Calculated properties

Formula	Symmetry	Theory	Distance to the next valence band [eV]
orthorhombic Fr2Pt3S4	Fmmm, No. 69	r2SCAN+rVV10	0.28
monoclinic Ca2P6O17	P21, No. 4	DFT (r2SCAN)	0.00
rhombohedral Cs4Ac3BiS8	R-3m, No. 166	r2SCAN+rVV10	0.14
monoclinic Ba2Ta2S7	C2/m, No. 12	r2SCAN+rVV10	0.19
antifluorite dirubidium selenide	Fm-3m, No. 225	r2SCAN+rVV10	0.00
monoclinic K2(HCO3)F·H2O	P21/m, No. 11	DFT (r2SCAN)	0.00
C16H12ClNOS	P-1	r2SCAN+rVV10	0.16
monoclinic La2MoO6	P21/c, No. 14	DFT (r2SCAN)	0.00
cubic Mg6ZrO8	Fm-3m, No. 225	DFT (r2SCAN)	0.00
orthorhombic K3NaH4	Cmmm, No. 65	DFT (r2SCAN)	0.06
V3AsO9	Cc	DFT (r2SCAN)	0.08
C12H9ClN2O4	P-1	r2SCAN+rVV10	0.06